Calculated properties

The (10-11) surface of Sc2Te3 [R-3c] (8.9 Å film) was studied in HISS, where its E_vac − E_VBM equals 6.01 eV.

A (100)-oriented surface of tetragonal MnK2I5 [I4mm] (8.3 Å film) was studied in DFT (PBEsol), where its E_vac − E_VBM equals 5.62 eV.

A (010)-oriented surface of monoclinic K2HOBr [P2_1/m] (4.2 Å film) was studied in r²SCAN+D3(BJ)-ATM, where its E_vac − E_VBM equals 5.14 eV.

Within hybrid DFT (HSE06), a (010)-oriented surface of monoclinic NiMnLa2O6 (8.1 Å film) is found to have an E_vac − E_VBM of 6.44 eV.

A (010)-oriented surface of orthorhombic CaH2F4 [Fddd] (10.1 Å film) was studied in DFT-LDA, where its E_vac − E_VBM equals 8.90 eV.

A (11-20)-oriented surface of hexagonal HgCaO2 [P6_3/mmc] (5.3 Å film) was studied in r²SCAN+D3(BJ)-ATM, where its E_vac − E_VBM equals 4.69 eV.

A (110)-oriented surface of cubic SrBaSi [F-43m] (10.9 Å film) was studied in N12-SX, where its E_vac − E_VBM equals 2.53 eV.

Within hybrid DFT (HSE06), the (100) surface of Ag2CuPS4 [I-4] (5.5 Å film) is found to have an E_vac − E_VBM of 6.19 eV.

A freestanding sheet of monoclinic VTeI [P2_1/m] (1 layer) was studied in MVS, where its E_vac − E_VBM equals 5.38 eV.

Ta on the Mo site (TaMo) in a sheet of MgTeMoO6 (1 in 4) was studied in DFT (PBEsol) (remark: doubtful), where its E_vac − E_VBM equals 7.69 eV.

A (110)-oriented surface of triclinic LiC2HO2 [P-1] (8.9 Å film) was studied in mTASK, where its E_vac − E_VBM equals 6.69 eV.

Within r²SCAN+D3(BJ), a freestanding sheet of monoclinic SnSr2I6 [C2/m] (2 layers) is found to have an E_vac − E_VBM of 6.26 eV.

A (101)-oriented surface of tetragonal GaInTe2 [I4/mcm] (10.4 Å film) was studied in MGGAC, where its E_vac − E_VBM equals 4.39 eV.

Within rVV10, a freestanding sheet of rhombohedral ZrBrCl [R3m] (3 layers) (remark: doubtful) is found to have an E_vac − E_VBM of 4.26 eV.

The (100) surface of Zn2CdTe3 [Cmc21] (13.1 Å film) was studied in DFT (PBEsol), where its E_vac − E_VBM equals 5.33 eV.

A (100)-oriented surface of tetragonal Tl2MgSiTe4 [I-42m] (16.7 Å film) was studied in hybrid DFT (HSE06), where its E_vac − E_VBM equals 5.88 eV.

Within DFT (r2SCAN), a (11-20)-oriented surface of hexagonal CaBaS2 [P6_3/mmc] (10.4 Å film) is found to have an E_vac − E_VBM of 4.01 eV.

A (11-20)-oriented surface of trigonal Ag2CaS2 [P-3m1] (10.3 Å film) was studied in WC, where its E_vac − E_VBM equals 4.78 eV.

A (100)-oriented surface of triclinic AgRb2PS4 [P-1] (11.5 Å film) was studied in hybrid DFT (HSE06), where its E_vac − E_VBM equals 4.75 eV.

A (110)-oriented surface of orthorhombic AuScBaTe3 [Cmcm] (12.5 Å film) was studied in DFT-LDA (remark: doubtful: the cells may differ in a second way, such as a distortion that only some of them made, so their differences needn't come from the stated change), where its E_vac − E_VBM equals 4.99 eV.

Within HSE12s+SOC, a (10-10)-oriented surface of trigonal RhLiRb2Br6 [P-3m1] (6.3 Å film) is found to have an E_vac − E_VBM of 6.52 eV.

Within DFT (PBEsol), the (001) surface of NaLiZnSe2 [C2/m] (7.9 Å film) is found to have an E_vac − E_VBM of 4.48 eV.

Within r²SCAN+rVV10+SOC, a (101)-oriented surface of tetragonal Hg2SiTe4 [I-42m] (16.7 Å film) is found to have an E_vac − E_VBM of 5.37 eV.

The (001) surface of BaMgS2 [Pnma] (6.9 Å film) was studied in hybrid DFT (HSE06), where its E_vac − E_VBM equals 6.39 eV.

Within r²SCAN+D3(BJ)-ATM, a (010)-oriented surface of monoclinic Ca4SrO5 [C2/m] (5.1 Å film) is found to have an E_vac − E_VBM of 3.29 eV.

A (110)-oriented surface of monoclinic CdPb2SeTe2 [C2/m] (8.3 Å film) was studied in vdW-DF3-opt2, where its E_vac − E_VBM equals 4.98 eV.

A (11-20)-oriented surface of rhombohedral LaCsTe2 [R3m] (9.3 Å film) was studied in HISS, where its E_vac − E_VBM equals 4.93 eV.

Within DFT (r2SCAN), the (11-20) surface of SnGe4S4Te [R3m] (5.8 Å film) is found to have an E_vac − E_VBM of 4.77 eV.

Within vdW-DF3-opt2, a (11-20)-oriented surface of hexagonal SrHOCl [P6_3mc] (10.3 Å film) is found to have an E_vac − E_VBM of 6.15 eV.

Within r²SCAN+D3(BJ), a freestanding sheet of trigonal Lu2CAt2 [P-3m1] (1 layer) is found to have an E_vac − E_VBM of 4.39 eV.

Within HSE12s+SOC, a (100)-oriented surface of tetragonal InTl4Br5 [I4/m] (15.5 Å film) is found to have an E_vac − E_VBM of 5.56 eV.

The (001) surface of Ba2PdO3 [Immm] (13.2 Å film) was studied in DFT (r2SCAN), where its E_vac − E_VBM equals 2.39 eV.